At the v2-sregTM level, the (001) tetragonal Ta2WO6 surface (P4_2/mnm, tetragonal) (thickness t = 16.9 Å) shows a DOS near E_F (about ±0.2 eV) of 0.335 states/eV per atom. According to r2SCAN meta-GGA, the (100) tetragonal TiPtNiZn surface (I-4m2, tetragonal) (thickness t = 7.6 Å) has a DOS near E_F (about ±0.2 eV) of 0.723 states/eV per atom. At the HSEsol level, orthorhombic TiMoAl2 (Imm2, orthorhombic) shows a DOS near E_F (about ±0.2 eV) of 0.456 states/eV per atom and an average Fermi velocity of 3.687 10⁵ m/s. According to r2SCAN meta-GGA, the (100) orthorhombic LuCoH3 surface (Cmcm, orthorhombic) (thickness t = 5.3 Å) has a DOS near E_F (about ±0.2 eV) of 0.189 states/eV per atom and a largest local magnetic moment (spin contribution) of 1.332 μ_B. According to r²SCAN-L, a (110) surface slab of AuCu2Zn (~9 Å thick ({101} of the parent tetragonal lattice)) (remark: doubtful) has a DOS near E_F (about ±0.2 eV) of 0.309 states/eV per atom. At the r2SCAN meta-GGA level, a (101) surface slab of WGe2 (ca. 12 Å thick) shows a DOS near E_F (about ±0.2 eV) of 0.379 states/eV per atom. At the r2SCAN meta-GGA level, the (001) surface of rock-salt ZrN (Fm-3m) (15.9 Å film) shows a DOS near E_F (about ±0.2 eV) of 0.338 states/eV per atom. According to HSE06 hybrid DFT, the (11-20) rhombohedral BaNi3 surface (R-3m, rhombohedral) (thickness t = 10.2 Å) (remark: doubtful: the cells may be in different spin or electronic states, so their differences needn't come from the stated change) has a DOS near E_F (about ±0.2 eV) of 0.421 states/eV per atom. At the BLYP level, the (010) surface of Ti2VSi3 (Amm2) (5.6 Å film) shows a DOS near E_F (about ±0.2 eV) of 0.773 states/eV per atom. At the HSE06 hybrid DFT level, the (100) surface of WTiSiGe3 (C2) (6.3 Å film) shows a DOS near E_F (about ±0.2 eV) of 0.481 states/eV per atom. According to DFT (PBEsol), the (101) tetragonal Hf5Ru4Co surface (P4/mmm, tetragonal) (thickness t = 6.3 Å) has a DOS near E_F (about ±0.2 eV) of 0.627 states/eV per atom. According to r²SCAN+SOC, the (0001) trigonal Mn2Ga2Si surface (P-3m1, trigonal) (thickness t = 10.0 Å) has a DOS near E_F (about ±0.2 eV) of 0.542 states/eV per atom, a largest local magnetic moment (spin contribution) of 3.408 μ_B and a maximum magnitude of the site-projected orbital moment of 0.027 μ_B. According to SOGGA, the (001) tetragonal Co3PtNi2 surface (I4_1/amd, tetragonal) (thickness t = 10.5 Å) has a DOS near E_F (about ±0.2 eV) of 1.298 states/eV per atom and a largest local magnetic moment (spin contribution) of 1.934 μ_B. At the mTASK level, the (100) tetragonal LaRhNiSi2 surface (I-4m2, tetragonal) (thickness t = 8.1 Å) shows a DOS near E_F (about ±0.2 eV) of 0.460 states/eV per atom. According to DFT (PBEsol), the (110) tetragonal Ba2Zn surface (I4/mmm, tetragonal) (thickness t = 8.6 Å) has a DOS near E_F (about ±0.2 eV) of 1.073 states/eV per atom. According to BEEF-vdW, orthorhombic TaMoB (Cmcm, orthorhombic) has a DOS near E_F (about ±0.2 eV) of 0.364 states/eV per atom. At the r2SCAN meta-GGA level, the (101) tetragonal Ta4NbW surface (P4/mmm, tetragonal) (thickness t = 9.3 Å) shows a DOS near E_F (about ±0.2 eV) of 1.083 states/eV per atom. According to r²SCAN+SOC, tetragonal LaRhPdSi2 (I-4m2, tetragonal) has a DOS near E_F (about ±0.2 eV) of 0.744 states/eV per atom. At the HSE06 hybrid DFT level, the (100) monoclinic CoNi2Au3Sn6 surface (C2/m, monoclinic) (thickness t = 12.7 Å) shows a DOS near E_F (about ±0.2 eV) of 0.434 states/eV per atom. According to MS1, a (10-10) surface slab of Sc3RuPt2 (slab thickness ca. 12 Å, Miller indices {211} in the underlying cubic lattice, Pd substitution at the outermost Pt positions) has a DOS near E_F (about ±0.2 eV) of 0.511 states/eV per atom. At the DFT (PBEsol) level, Y3FeAg (P21/m) shows a DOS near E_F (about ±0.2 eV) of 1.151 states/eV per atom, a G_VRH of 16.32 GPa, an E_Hill of 44.99 GPa, a ν (Hill average) of 0.379, a polycrystalline P-wave velocity of 3.722 km s⁻¹ and a S-wave velocity of the polycrystalline material of 1.645 km s⁻¹. At the DFT (PBEsol) level, the (001) tetragonal Sc2Ge surface (P4/nmm, tetragonal) (thickness t = 22.3 Å) shows a DOS near E_F (about ±0.2 eV) of 0.731 states/eV per atom. According to HSE06 hybrid DFT, a (10-11) surface slab of Y4Rh2Au (around 12 Å in thickness, indices relative to the ordered structure's axes) has a DOS near E_F (about ±0.2 eV) of 0.625 states/eV per atom. At the HSE06 hybrid DFT level, the (10-10) hexagonal BaPd2Ga surface (P6_3/mmc, hexagonal) (thickness t = 3.8 Å) shows a DOS near E_F (about ±0.2 eV) of 0.455 states/eV per atom. At the r²SCAN+rVV10 level, MgRuNiGa (F-43m) shows a DOS near E_F (about ±0.2 eV) of 0.371 states/eV per atom and an average Fermi velocity of 6.015 10⁵ m/s. According to r2SCAN meta-GGA, YPt2Al (R-3m) has a DOS near E_F (about ±0.2 eV) of 0.459 states/eV per atom and an average Fermi velocity of 6.671 10⁵ m/s. According to r²SCAN+SOC, the (001) tetragonal CaMgIn surface (P4/nmm, tetragonal) (thickness t = 16.4 Å) (remark: doubtful) has a DOS near E_F (about ±0.2 eV) of 0.533 states/eV per atom. According to r2SCAN meta-GGA, the (101) tetragonal Zr5Te4 surface (I4/m, tetragonal) (thickness t = 7.2 Å) has a DOS near E_F (about ±0.2 eV) of 0.839 states/eV per atom. According to HSE06 hybrid DFT, the (10-10) rhombohedral V3Mo3Si2 surface (R32, rhombohedral) (thickness t = 9.7 Å) has a DOS near E_F (about ±0.2 eV) of 0.504 states/eV per atom. According to DFT-LDA, a 2D sheet of monoclinic Hf2TaS5Te (Cm, monoclinic) (2 ML) has a DOS near E_F (about ±0.2 eV) of 0.359 states/eV per atom. According to HSE06 hybrid DFT, the (110) orthorhombic CoNiSi surface (Pnma, orthorhombic) (thickness t = 4.4 Å) has a DOS near E_F (about ±0.2 eV) of 0.215 states/eV per atom, a degree of spin polarisation around E_F of 64.77 % and a largest local magnetic moment (spin contribution) of 1.889 μ_B. At the AM05 level, the (100) surface of SrMgZnGe2 (I-4m2) (8.8 Å film) shows a DOS near E_F (about ±0.2 eV) of 0.285 states/eV per atom.